Simulation summary

Compound  Symmetry  Method  Im ε_inter at ħω = 0.5 eV  Im ε_inter at ħω = 0.75 eV  Im ε_inter at ħω = 1 eV  Im ε_inter at ħω = 1.25 eV  Im ε_inter at ħω = 1.5 eV  Im ε_inter at ħω = 2 eV
Rh5Zn4Ga  P4/mmm  r²SCAN  32  16  13  11  11  13